DFT results

Cl5 Co1 Tl3 in I4/mcm, No. 140
functional: r2SCAN
unit-cell edge length a: 8.379 Å
lattice parameter c: 14.50 Å
observed: a = 8.431, c = 14.5 Å (Cs3CoCl5 type, powder, X-ray diffraction)

Cu1 Ni1 Sc1(100) surface in Cmcm, No. 63, t_film = 3.9 Å
functional: r2SCAN
D(E) averaged from about 0.2 eV below to about 0.2 eV above E_F: 0.656 states/eV per atom

corundum-type Ti2O3 in R-3c, C substituting for O, 1 in 24
functional: vdW-DF3-opt2
remark: doubtful: the average over energy may be far from the value at the Fermi level itself, and can even change the other way
D(E) averaged from about 0.4 eV below to about 0.4 eV above E_F: 0.453 states/eV per atom

B8 aluminium phosphide(10-10) surface, t_film = 12.4 Å
functional: PBEsol
D(E) averaged from about 0.2 eV below to about 0.2 eV above E_F: 0.232 states/eV per atom

antimony phosphide (SbP) in R3m, No. 160, isolated sheet, 3 layers thick
functional: TASK
remark: doubtful
electron work function: 3.15 eV

Al8 Ni1 Sc2 in P4/mmm, No. 123, neutral native nickel interstitial, 44 atoms/cell
functional: r2SCAN
maximum atomic displacement in the host lattice: 0.039 Å

Au2 Zr1(100) surface in I4/mmm, No. 139, t_film = 7.1 Å
functional: HSE06
remark: doubtful: it includes the strain energy of another functional's geometry
surface energy γ: 1.90 J m-2

Nb1 Rh1 Sb1(110) surface in F-43m, No. 216, t_film = 6.5 Å
functional: HSE06
D(E) averaged from about 0.2 eV below to about 0.2 eV above E_F: 0.202 states/eV per atom
spin polarization near E_F: -79.65 %
maximum site-projected spin moment: 0.252 μB

C5 Zr6 in C2/m, No. 12, boron dopant on a carbon site (site 1 of 3), 1 out of 15
functional: r2SCAN+SOC
D(E) averaged from about 0.4 eV below to about 0.4 eV above E_F: 0.256 states/eV per atom

β-UCdO4, neutral native oxygen interstitial, 24 atoms/cell
functional: PBEsol
computed maximum bandgap in the neighbourhood of the Fermi energy: 1.827 eV
computed E_gap (HOMO-LUMO): 1.827 eV

Ge1 O4 Si1(001) surface in P-421m, No. 113, t_film = 11.2 Å
functional: PBE0@PBE
computed minimum direct band gap: 3.712 eV

MgNiPd3Ag4 in Imm2
functional: SevenNet-l3i5 (machine-learned potential)
mean atomic volume: 16.3 A^3/atom